{"compound": "CsNaPo", "space_group": "P4/nmm", "method": "DFT (PBEsol)", "C13 [GPa]": 11.55, "C33 [GPa]": 21.94, "C44 [GPa]": 5.53, "Poisson's ratio (Voigt–Reuss–Hill average)": 0.295, "longitudinal wave speed cL in a polycrystal [km/s]": 2.234, "aggregate shear-wave velocity VS [km/s]": 1.205}
{"compound": "Co2PtNi3", "space_group": "R-3m", "method": "DFT (PBEsol)", "C13 [GPa]": 140.6, "C33 [GPa]": 425.5, "C44 [GPa]": 72.48, "maximum atom-resolved spin moment [Bohr magnetons]": 1.844, "Poisson's ratio (Voigt–Reuss–Hill average)": 0.318, "longitudinal wave speed cL in a polycrystal [km/s]": 5.593}
{"compound": "RhPdZnAl", "space_group": "P4mm", "method": "DFT (PBEsol)", "C13 [GPa]": 160.2, "C33 [GPa]": 234.5, "C44 [GPa]": 101.7, "Poisson's ratio (Voigt–Reuss–Hill average)": 0.340, "longitudinal wave speed cL in a polycrystal [km/s]": 5.446, "aggregate shear-wave velocity VS [km/s]": 2.682}
{"compound": "Mn4FeNi15", "space_group": "P4/mmm", "method": "DFT (r2SCAN)", "C13 [GPa]": 153.4, "C33 [GPa]": 270.3, "C44 [GPa]": 147.6, "maximum atom-resolved spin moment [Bohr magnetons]": 3.635, "Poisson's ratio (Voigt–Reuss–Hill average)": 0.277}
{"compound": "Co2Ni3", "space_group": "R-3m", "method": "DFT (PBEsol)", "C13 [GPa]": 121.3, "C33 [GPa]": 453.2, "C44 [GPa]": 103.1, "maximum atom-resolved spin moment [Bohr magnetons]": 1.699, "Poisson's ratio (Voigt–Reuss–Hill average)": 0.282, "longitudinal wave speed cL in a polycrystal [km/s]": 6.476}
{"compound": "Zr2AuAg", "space_group": "P4/mmm", "method": "DFT (PBEsol)", "C13 [GPa]": 122.7, "C33 [GPa]": 183.7, "C44 [GPa]": 75.10, "Poisson's ratio (Voigt–Reuss–Hill average)": 0.369, "longitudinal wave speed cL in a polycrystal [km/s]": 4.042, "aggregate shear-wave velocity VS [km/s]": 1.844}
{"compound": "CePdSb", "space_group": "P6_3/mmc", "measured": "CePdSb (phase not stated): ordered moment 0.9 μB (for Ce, low temperature)", "method": "DFT (PBEsol)", "C13 [GPa]": 58.16, "C33 [GPa]": 81.17, "C44 [GPa]": 38.37, "maximum atom-resolved spin moment [Bohr magnetons]": 0.867, "Poisson's ratio (Voigt–Reuss–Hill average)": 0.330, "longitudinal wave speed cL in a polycrystal [km/s]": 3.837}
{"compound": "Rh3Co7", "space_group": "P-6m2", "method": "DFT (PBEsol)", "C13 [GPa]": 140.4, "C33 [GPa]": 456.7, "C44 [GPa]": 103.1, "maximum atom-resolved spin moment [Bohr magnetons]": 1.798, "Poisson's ratio (Voigt–Reuss–Hill average)": 0.290}
{"compound": "ordered Zr0.5Ti0.5Fe", "space_group": "P4/mmm", "method": "DFT (PBEsol)", "C13 [GPa]": 116.3, "C33 [GPa]": 344.3, "C44 [GPa]": 53.89, "Poisson's ratio (Voigt–Reuss–Hill average)": 0.327, "longitudinal wave speed cL in a polycrystal [km/s]": 6.167, "aggregate shear-wave velocity VS [km/s]": 3.130}
{"compound": "Sc2SiS", "space_group": "R-3m", "method": "DFT (PBEsol)", "C13 [GPa]": 70.01, "C33 [GPa]": 153.5, "C44 [GPa]": 80.52, "Poisson's ratio (Voigt–Reuss–Hill average)": 0.317, "longitudinal wave speed cL in a polycrystal [km/s]": 6.432, "aggregate shear-wave velocity VS [km/s]": 3.328}
{"compound": "Hf2RuRh", "space_group": "P4/mmm", "method": "DFT (PBEsol)", "C13 [GPa]": 174.8, "C33 [GPa]": 255.1, "C44 [GPa]": 72.88, "Poisson's ratio (Voigt–Reuss–Hill average)": 0.359, "longitudinal wave speed cL in a polycrystal [km/s]": 4.552, "aggregate shear-wave velocity VS [km/s]": 2.132}
{"compound": "Rb2PdH2", "space_group": "I4/mmm", "method": "DFT (PBEsol)", "C13 [GPa]": 6.92, "C33 [GPa]": 32.95, "C44 [GPa]": 4.87, "Poisson's ratio (Voigt–Reuss–Hill average)": 0.283, "longitudinal wave speed cL in a polycrystal [km/s]": 2.592, "aggregate shear-wave velocity VS [km/s]": 1.427}
{"compound": "MnFe5CoNi5", "space_group": "P4mm", "method": "DFT (PBEsol)", "C13 [GPa]": 169.1, "C33 [GPa]": 355.7, "C44 [GPa]": 154.4, "maximum atom-resolved spin moment [Bohr magnetons]": 2.514, "Poisson's ratio (Voigt–Reuss–Hill average)": 0.279}
{"compound": "Mo2RuNi", "space_group": "I4/mmm", "method": "DFT (PBEsol)", "C13 [GPa]": 209.9, "C33 [GPa]": 448.8, "C44 [GPa]": 174.4, "Poisson's ratio (Voigt–Reuss–Hill average)": 0.298, "longitudinal wave speed cL in a polycrystal [km/s]": 6.554, "aggregate shear-wave velocity VS [km/s]": 3.513}
{"compound": "TiSiC2", "space_group": "P-4m2", "method": "SOGGA", "C13 [GPa]": 142.5, "C33 [GPa]": 301.5, "C44 [GPa]": 41.86, "Poisson's ratio (Voigt–Reuss–Hill average)": 0.374}
{"compound": "KCdBi", "space_group": "P4/nmm", "method": "DFT (r2SCAN)", "C13 [GPa]": 13.28, "C33 [GPa]": 31.72, "Poisson's ratio (Voigt–Reuss–Hill average)": 0.287, "longitudinal wave speed cL in a polycrystal [km/s]": 2.492, "aggregate shear-wave velocity VS [km/s]": 1.361, "Debye temperature (elastic) [K]": 139.5}